DFT results

When the neutral Ni_Pd defect in Bi₂NiPdY₂ [#160] (24-atom cell, from the pure elements) is calculated with PBE (remark: doubtful: it includes the strain energy of another functional's geometry), the formation energy E_f is 0.61 eV.
We ran PBE+D3 on a (112̄0)-oriented AlCuNCl surface [#156] (6.5 Å film) and found that its electron affinity χ is 3.60 eV.
We ran r2SCAN on a (112̄0)-oriented Al₂NP surface [#156] (3.5 Å film) and found that its IP is 5.97 eV.
When SnZrS₂Se₂ [#8] is calculated with PBE+D3(BJ), the average interlayer spacing is 5.895 angstrom.